DFT results

spinel BeP2N4 by GGA-PBE => magnetic moment 0.00 μB/atom
tetragonal Pt2 Sn1 U2 (space group P4/mbm), treated as non-magnetic by r²SCAN => ΔH_f -0.50 eV atom⁻¹
hexagonal C2 Ta1 Ti2 (space group P6_3mc) by r²SCAN => ΔH_f -0.81 eV atom⁻¹
SrEu2Cl6 (space group P-3m1), gap: HSE06, wavelength: 589, thickness: 500 by r2SCAN with independent particles and HSE06's gap => independent-particle electronic dielectric constant 2.92
quartz-type BPO4 (space group P3121) by DD-RSH-CAM => calculated band gap 12.01 eV
monoclinic Cl4 Cs2 O2 Pu1 (space group C2/m) by r2SCAN+rVV10 => shear modulus of elasticity 7 GPa, modulus of elasticity in tension 20 GPa
triclinic Bi1 O4 Tl5 (space group P1), treated as non-magnetic by r²SCAN => D_calc 8.88 g/cm³, cohesive energy 3.18 eV atom⁻¹
Mn2MoO5 (space group C2/m) by r2SCAN+U => max. atomic moment 4.08 μB, saturation magnetisation μ_0M_s 0.00 T, energy of the lowest non-ferromagnetic order relative to the ferromagnetic state -33 meV per magnetic atom
Nb4Co17Be8Si11 (space group R3m) by r²SCAN => max. atomic moment 0.54 μB, saturation magnetisation μ_0M_s 0.00 T, unsigned degree of spin polarisation at E_F 0.0 %, energy of the lowest non-ferromagnetic order relative to the ferromagnetic state -14 meV per magnetic atom
CrCoB8 (space group P21212) by r²SCAN => max. atomic moment 0.93 μB, saturation magnetisation μ_0M_s 0.00 T, unsigned degree of spin polarisation at E_F 0.0 %, energy of the lowest non-ferromagnetic order relative to the ferromagnetic state -11 meV per magnetic atom
hexagonal K1 Pt1 Se1 (space group P-6m2) by r²SCAN => D_calc 6.73 g/cm³, E_hull (compound itself excluded from the hull) 226 meV atom⁻¹, cohesive energy 3.69 eV atom⁻¹, density of states at the Fermi energy 0.59 per eV per atom
tetragonal Hg2 Mg1 (space group I4/mmm) by r²SCAN => ΔH_f -0.13 eV atom⁻¹; vs experiment: formation enthalpy -60.5 kJ/mol (298 K, Knudsen effusion mass spectrometry)